First-principles data

| Compound | Space group | Case | Theory | Remark | Highest optical phonon frequency at Γ [cm-1] |
|---|---|---|---|---|---|
| Li4RaSb2 | R-3m | +1% biaxial strain in the (0001) plane, other dimensions held | HSE06 | without LO-TO splitting | 347 |
| AsAuRb₂ | Cmcm, No. 63 | - | LDA | without LO-TO splitting | 224 |
| BeCd₄S₅ | I4̄, No. 82 | under 1 GPa | PBEsol | without LO-TO splitting | 513 |
| AlBi₂O₆Sc | R3̄, No. 148 | - | r²SCAN | without LO-TO splitting | 699 |
| Cu₆SeTe₃ | R3, No. 146 | - | r²SCAN | without LO-TO splitting | 220 |
| TiPd4 | I4/m | on the lattice of CrPd4 | MACE-MPA-0 (machine-learned potential) | without LO-TO splitting | 195 |
| AuCs₅O₂Se | P4/mmm, No. 123 | using the Cs₅AuO₂Te cell parameters | HSE06 | without LO-TO splitting | 567 |
| Fe₂GeSiY | I4mm, No. 107 | (001) in-plane biaxial strain of -0.75% | PBEsol | without LO-TO splitting | 430 |
| anti-CdI2-type dititanium oxide | - | under +1.5% shear between [112̄0] and [11̄00] | BEEF-vdW | without LO-TO splitting | 474 |
| CaCu₂In | Fm3̄m, No. 225 | - | PET-OMAD-S (machine-learned potential) | without LO-TO splitting | 231 |
| Al6MoWCo4 | I4/mmm | - | PET-OMat-S (machine-learned potential) | without LO-TO splitting | 404 |
| MgCN₂ (magnesium cyanamide) | P6₃/mmc, No. 194 | under +2.25% shear between [11̄00] and [112̄0] | r²SCAN | without LO-TO splitting | 2317 |